Simulation summary

With diffusion Monte Carlo on cohesion (with LDA's fixed nodes), we obtain for BaO3 (Aea2) a DMC atomization energy per atom of 3.95 eV/atom.
With the RPA on formation and cohesion (on r2SCAN's orbitals), we obtain for Ba4SrO5 (I4/m) an atomisation energy per atom within the random phase approximation (RPA) of 4.94 eV/atom and an ACFDT-RPA formation energy of -2.84 eV/atom.
With PBEsol+DMFT at 600 K with U = 5.9 eV and a fixed double counting, we obtain for Ni4AlGe3 (R3) (u: 5.9, double counting: fixed, bands: pbesol, kelvin: 600) a magnetic-ion PDOS normalized to the total DOS at the poorer DMFT gap edge (0 when the gap is absent or determined by a wide band) of 0.00 %.
Calculations on HfRhZn (Cmcm) with r2SCAN yield a formation energy per atom of -0.74 eV/atom.
With r2SCAN+U, we obtain for BaAg2MnV2O8 (P-3) a compression modulus of 88 GPa.
With the RPA on formation and cohesion (on r2SCAN's orbitals), we obtain for VFe3Si2 (C2/m) an ACFDT-RPA formation energy of -0.346 eV/atom.
With diffusion Monte Carlo on cohesion (with LDA's fixed nodes), we obtain for KBePO4 (Pna2_1) a DMC atomization energy per atom of 5.41 eV/atom.
Calculations on a (101)-oriented Co2C surface (Pnnm) with r2SCAN yield a work function of 4.71 eV.